DFT results

intermetallic Ti₄Ni₅Ag₃Al₄ (P-43m, no. 215) | HSE06 (remark: doubtful) | energy relative to the composition-weighted average of TiAg₂Al and TiNi₂Al in their Fm-3m forms: 56.66 meV per atom